First-principles data

vacancy-compensated Ca-doped Hf0.5Zr0.5O2 (monoclinic, P21/c) with 3.12% Ca on cation sites and 1.56% vacancies on O sites, in-plane lattice fixed to the polar phase's (001) plane at -2% biaxial strain, most stable orientation of this phase, one Zr16Hf15CaO63 special quasirandom structure by PBEsol (remark: not checked against measurements) -> shortest lattice parameter of the pseudocubic cell 4.938 Å, intermediate-length cell edge in the pseudocubic setting 5.140 Å, longest pseudocubic lattice constant 5.372 Å
β-Si3N4(0001) with surface group densities of 6.0 nm⁻² (OH) and 6.0 nm⁻² (NH), reaction N-H* + Hf(OiPr)4 → N-Hf(OiPr)3* + iPrOH (Hf(OiPr)4 = tetraisopropoxohafnium), cell footprint 1.50 nm² by optB88-vdW//r2SCAN+rVV10 (remark: r2SCAN+rVV10 missed its lab check on barriers; a lower path may exist; the slab has a lower form) -> activation energy E_a referenced to the adsorbed state 1.16 eV, transition-state energy relative to the separated reactants -0.71 eV
an isolated pair of neutral Xe and Ta atoms, lowest electronic state found, head-on collision, by centre-of-mass energy by scalar-relativistic ωB97M-V (remark: not checked against measurements) -> internuclear separation at closest approach for E = 300 eV 1.013 Å, internuclear separation at closest approach for E = 1000 eV 0.751 Å, internuclear separation at closest approach for E = 3000 eV 0.554 Å
Ru(0001)-(2×2) with 0.25 ML of O in hcp sites, C atom (bonded to H, 2 C and Mg, and to Ru of the surface) of intact adsorbed MgCp2, coverage 0.99 × 10¹⁴ cm⁻² by r2SCAN+rVV10 (remark: partly dissociated, with a bond stretched by over 18%) -> C–H bond length 1.10 Å, r(C-C) 1.43 Å, C–Mg bond length 2.37 Å, C(adsorbate)-Ru(surface) bond distance 2.57 Å, height along the surface normal, measured from the adsorbate-free slab's topmost heavy atom 1.4 Å
bare Cu2O(111), ordered monolayer of the carboxylic acid C11H5F17O2 (R-COOH → RCOO* + H*, R = 1H,1H,2H,2H-perfluorodecyl, H* on a surface anion), 3.23 molecules per nm², 1 per cell by BEEF-vdW on rev-vdW-DF2 geometries (remark: this kind of calculation missed its lab check; such changes were mostly too negative; a non-stoichiometric surface may be more stable; includes a rearrangement of the surface) -> change in work function after coating, taken as the vacuum-level step with band bending neglected 0.64 eV
the gas-phase oxidative addition NiCl2 + HCl → NiHCl3 by ωB97M-V//ωB97X-D3(BJ) (remark: this method missed its lab check on transition metals' reaction enthalpies; a species has a lower, rearranged form) -> Δ_rH(298 K) 228.2 kJ/mol, Gibbs free energy of reaction at 100 °C and 1 bar 269.4 kJ/mol, Gibbs free energy of reaction at 200 °C and 1 bar 280.3 kJ/mol, Gibbs free energy of reaction at 300 °C and 1 bar 291.2 kJ/mol, Gibbs free energy of reaction at 400 °C and 1 bar 301.9 kJ/mol
SiO2 layer on Si(001) (model no. 2), Si dangling bond (backed by three Si, a centre of the Pb family) near the interface, 1.2 Å into the Si from interface 2, total charge 0, reaction: Si-H + HF → Si-F + H2 by HSE06 + transition-state theory with a kT/h prefactor (remark: one path at one site in one model; more than one step, with one saddle converged; not checked against measurements) -> common logarithm of the forward rate coefficient in s⁻¹, with zero-point correction, at 125 °C -6.6, common logarithm of the forward rate coefficient in s⁻¹, with zero-point correction, at 400 °C 1.6
a-InGaZnO (In:Ga:Zn = 2:1:1), O atom (bonded to 1 In, 1 Ga and 1 Zn; 3.54 Å from the defect) at interstitial H (charge +1; as a hydroxyl; nearest metals Zn at 2.4 Å, Ga at 2.5 Å, In at 2.6 Å, In at 2.7 Å and In at 2.7 Å) by r2SCAN (remark: such values missed their lab check; a learned potential made the glass) -> ¹⁷O quadrupole coupling constant (C_Q) 6.41 MHz, asymmetry parameter of the nuclear quadrupole interaction 0.27
reaction Mo(PF3)6* → Mo(PF3)5* + PF3* on Si-terminated tetragonal MoSi2(112) precovered with 15.7 Si per nm², 1.65 nm² of surface per periodic cell by harmonic transition-state theory on RPBE//rev-vdW-DF2 (remark: the surface itself rearranges; the layer rearranges into a lower form than its reference; the search may have missed a lower arrangement of the layer; the layer is metastable) -> base-10 logarithm of the forward reaction rate constant in s⁻¹ at 200 °C -2.2, base-10 logarithm of the forward reaction rate constant in s⁻¹ at 300 °C 0.5, base-10 logarithm of the forward reaction rate constant in s⁻¹ at 400 °C 2.4, log₁₀(k_−1/s⁻¹), reverse step, per site with θ = 1 for each reacting adsorbate, T = 300 °C 3.2, log10 of the probability of reaction per surface impingement from the gas at 300 °C -16.3
polar o-HfO2 co-doped on the cation sublattice with Y (12.5%) and Nb (12.5%), zero external stress, one Hf24Y4Nb4O64 SQS supercell, one domain, index 1 for the long axis and 3 for the polar axis, pointing along P relative to fluorite by PBEsol (remark: not checked against measurements) -> stiffness matrix element C44 84 GPa, stiffness matrix element C55 82 GPa, stiffness matrix element C66 122 GPa
TiO2:Si (rutile, 1 Si_Ti in 8 f.u.), -2% biaxially strained (110) layer, C2/m symmetry, axes in the ideal rutile setting, a ≤ b by PBEsol (remark: the same calculation in r2SCAN+rVV10 missed its lab check; for one orientation of the dopants; r2SCAN+rVV10 missed a lab check of how strain shifts anatase's soft mode; undoped rutile TiO2 comes out much too soft) -> ω_soft (E ∥ a) 80 cm⁻¹, b-axis soft-mode frequency 80 cm⁻¹, soft-mode frequency ω_s in the c direction 241 cm⁻¹, soft-mode dielectric strength normalised to the sum over all polar phonons (E ∥ a) 0.33, fractional soft-mode contribution to ε_ion along b 0.33, soft-mode share of the c-axis lattice permittivity 0.22
H3PO4-induced splitting of the Si–N bond in a water-solvated silicon nitride cluster (SiF3-NHSiH3), plus 3 explicit H2O, etchant conc. 1 M, proceeding associatively by ωB97M-V/SMD//B3LYP-D4 (remark: this method missed its lab check) -> electronic energy of the pre-reaction complex with respect to the separated reactants -34.1 kJ/mol, electronic energy of the first transition state (Si-O bond formation) relative to the separated reactants -37.4 kJ/mol, relative electronic energy of the first intermediate (adduct, separated reactants = 0) -60.3 kJ/mol, electronic energy of TS2 (H transfer) relative to the separated reactants -39.8 kJ/mol, electronic energy of the adduct intermediate IM2 with respect to the separated reactants -84.0 kJ/mol, electronic energy of the third transition state (formation of the Si–O bond) with respect to the isolated reactants -61.3 kJ/mol